DFT results

With PET-OMat-S (machine-learned potential), we obtain for ScIr2CuB2 in Cmmm an atomic volume of 13 A^3/atom. Calculations on ZnSbS3 in C2/m with LDA yield an atomic volume of 22 A^3/atom. With TM, we obtain for Au3NbTe4 in P-43m (-3% (110) biaxial strain) an atomic volume of 28 A^3/atom. Calculations on CsRb2As in Fm-3m with HSE06 yield an atomic volume of 40 A^3/atom.